First-principles data

a-SiO2, 1.4 free OH per square nanometre, ligand transfer O* + BF3 → O-BF2* + F*, which hands F to a top Si atom (originally bonded to 4 O), 1.45 nm² slab cell by r2SCAN+rVV10 (remark: one patch of a glass that a learned potential made; the site is in a strained three-membered ring; the surface is metastable, as it has a lower form) → zero-point correction to the activation barrier (from the adsorbed state) 0.00 eV, zero-point correction to the transition-state energy (relative to the separated reactants) 0.02 eV, zero-point correction to the adsorption energy before reaction 0.02 eV, zero-point correction to the reaction energy (from the separated reactants to the product) 0.05 eV
bare α-Al2O3(0001), reaction SiH4 → SiH3* + H* (dissociative adsorption), A_cell = 1.37 nm² by r2SCAN+rVV10 (remark: other bonds change too) → zero-point correction to the activation barrier (from the adsorbed state) 0.01 eV, zero-point correction to the transition-state energy (relative to the separated reactants) 0.08 eV, zero-point correction to the reaction energy (from the separated reactants to the product) 0.03 eV
clean AlN(11-20), reaction N2H4(g) → N2H3* + H* (dissociative adsorption; N2H3 goes to the Al atom and H to the N atom) at two bonded surface atoms (bare Al and bare N), 1.07 nm² cell by r2SCAN+rVV10 → zero-point correction to the activation barrier (from the adsorbed state) -0.08 eV, zero-point correction to the transition-state energy (relative to the separated reactants) -0.03 eV, zero-point correction to the adsorption energy before reaction 0.05 eV, zero-point correction to the reaction energy (from the separated reactants to the product) 0.06 eV
β-Si3N4(0001) with 6.0 NH2 and 6.0 NH per nm², etch step (*N)2(*NH)SiCl + H2O(g) → (*N)2(*NH)Si(OH) + HCl(g) (H2O replacing Cl), 1.50 nm² cell by r2SCAN+rVV10 (remark: the saddle may be that of another motion) → zero-point correction to the activation barrier (from the adsorbed state) -0.04 eV, zero-point correction to the transition-state energy (relative to the separated reactants) 0.04 eV
Si(100) 2×1 with both atoms of every dimer bearing one Cl, etch step (*Si)2(*SiCl)SiCl + Cl(g) → (*Si)2SiCl2 + *SiCl• (Cl• breaking the Si-Si dimer bond; biaxially strained by -2%), 1.14 nm² slab cell by r2SCAN+rVV10 (remark: its electronic state is in doubt; the saddle may be that of another motion) → zero-point correction to the activation barrier (from an intermediate) -0.01 eV
Ge(111), with one Br on each top Ge atom, etch step (*Ge)3GeBr + HF(g) → (*Ge)3GeF + HBr(g) (HF replacing Br), 1.25 nm² cell by r2SCAN+rVV10 → zero-point correction to the activation barrier (from the adsorbed state) -0.10 eV, zero-point correction to the transition-state energy (relative to the separated reactants) -0.07 eV, zero-point correction to the adsorption energy before reaction 0.03 eV, zero-point correction to the reaction energy (from the separated reactants to the separated products) -0.06 eV
H-terminated Si(110) except at the reaction site, reaction C2H2(g) → C2H2* (addition to dangling bonds; one C atom bonds to each site) at two top atoms that face each other across a trough (bare Ge and bare Ge), in-plane supercell area 1.25 nm² by r2SCAN+rVV10 → zero-point correction to the activation barrier (from the adsorbed state) -0.02 eV, zero-point correction to the transition-state energy (relative to the separated reactants) -0.01 eV, zero-point correction to the adsorption energy before reaction 0.01 eV, zero-point correction to the reaction energy (from the separated reactants to the product) 0.13 eV